{"compound": "monoclinic HfO2 with a fluorinated (001) face carrying bridging fluorine at an areal density of 7.6 nm⁻²", "system": "O atom (bonded to H and O, and to Hf of the surface; donating an H bond to F, donating an H bond to O; one of 2 alike) of intact adsorbed H2O2, coverage 0.95 per nm²", "method": "r²SCAN on r²SCAN+rVV10 geometries", "remark": "one of several forms of this termination; the surface is metastable, as it has a lower form; less sure, as electrons probably drifted into a level that the hole pulls down", "net Bader charge of the core-ionized oxygen atom, core-hole charge included [e]": -0.41, "increase in the adsorbate's Bader electron population with the core hole (an overestimate of the charge transfer)": 0.27}